First-principles data

BaLaPd4GeSi3 (P4/nmm, no. 129), (106) face by DFT-PBEsol → work function 3.7 eV